Simulation summary

When V5Ru6Ge (P2/m) is calculated with r2SCAN, the enthalpy of formation is -0.36 eV/atom.

We ran HSEsol on HgCd7Zn8Te12Se4 (P1) and found that its atomic volume is 29.2 Å^3/atom.

When the (10-1) surface of Bi3TeS6 (P21/m) is calculated with LDA, the work function φ is 5.22 eV.

When a dilute solid solution of magnesium in TiIrSi (Pnma) is calculated with r2SCAN, the heat of solution of magnesium on the titanium sublattice is -0.45 eV, the enthalpy of solution of Mg substituting for Ti at the solubility limit is 0.36 eV and the change in supercell volume on replacing one titanium atom with magnesium is 2.3 Å3.

We ran r2SCAN+rVV10 on CsCuS4 (P212121) and found that its elongation of the equilibrium morphology is 1.53, its particle flatness (Wulff model) is 1.17, its fraction of the Wulff shape covered by the predominant {hkl} family is 41 %, its weighted surface energy of the Wulff shape is 0.31 J/m² and its E_form (5 nm NP) is -0.486 eV/atom.

We ran r2SCAN on a dilute solid solution of boron in Ti2TaC3 (Pnma) and found that its heat of solution of boron on the carbon sublattice is -0.40 eV, its enthalpy of solution of B substituting for C at the solubility limit is 0.77 eV and its change in supercell volume on replacing one carbon atom with boron is 2.1 Å3.

We ran r2SCAN on RbGd2CuS4 (Cmcm) and found that its enthalpy of formation is -1.89 eV/atom.

When Nb3Se2 (I4/mmm) is calculated with r2SCAN+D4, the ρ is 7.33 g/cc, the formation energy ΔE_cp relative to the most competing phases is 21 meV atom⁻¹ and the DOS(E_F) is 0.37 per eV per atom.

When zinc blende cadmium(II) telluride is calculated with the study of doping limits (r2SCAN+rVV10, against HSE06's band edges), the p-type Fermi-level pinning energy above the valence-band maximum is -0.25 eV, the E_CBM − E_pin for n-type doping is -0.28 eV and the lower of the n-type and p-type doping limits is -0.28 eV.

We ran r2SCAN+rVV10 on B2 YCu (221) and found that its work function φ is 3.08 eV.

When Nb4WSi3 (001) (I4/mcm) is calculated with r2SCAN, the specific surface energy is 2.42 J/m².

We ran r2SCAN on Fe4CoAl (P4/mmm) and found that its enthalpy of formation is -0.13 eV/atom.

We ran HSE06 on corundum-type In2O3 (R-3c) and found that its theoretical minimum direct energy gap is 2.78 eV, its ρ is 7.27 g/cc and its formation energy ΔE_cp relative to the most competing phases is 26 meV atom⁻¹. When it is measured, the density is 7.311 g/cm³ (hexagonal). When In2O3 (Ia-3) is measured, the optical gap is 3.75 eV (direct, undoped).

We ran r2SCAN on Li2PdSn (F-43m) and found that its net magnetic moment μ is 0.00 μ_B/atom.

We ran r2SCAN on Hf2In5 (P4/mbm) and found that its enthalpy of formation is -0.25 eV/atom.

When double perovskite Ba2YSbO6 (111) (Fm-3m) is calculated with r2SCAN, the specific surface energy is 1.68 J/m².

We ran r2SCAN+rVV10, Reuss's bound at 300 K on Cu2SiSe2S (Cmc21) and found that its B_R (300 K, r2SCAN) is 76.9 GPa.

We ran PBEsol on HfVGe (P4/nmm) and found that its bulk elastic modulus is 168 GPa.

We ran r2SCAN+rVV10, against HSE06's band edges on the point defect Cl_i in Sr2Bi2Se5 (P-3m1) and found that its donor ionization energy ΔE_D from the conduction band edge is 0.52 eV, its acceptor ionization energy ΔE_A from the valence band edge is 0.72 eV and its deepest defect transition level, from the nearer of the VBM and CBM is 0.52 eV.

When rock salt thorium nitride (100) (Fm-3m) is calculated with the study of adsorption in HSE06 (starting from r2SCAN's structures), the E_ads(O) from HSE06 is -1.378 eV.

When Cs3SnTe3 (101) (C2/c) is calculated with r2SCAN+rVV10, the specific surface energy is 0.34 J/m².

We ran HSE06 on Mg2PN3 (Cmc21) and found that its theoretical minimum direct energy gap is 5.80 eV.

When Ag2ZnSnSe2S2 (C2) is calculated with r2SCAN+rVV10, the enthalpy of formation is -0.43 eV/atom.

When Er2OS2 (P21/c) is calculated with HSE06 (remark: 4f moments left out), the net magnetic moment μ is 0.00 μ_B/atom.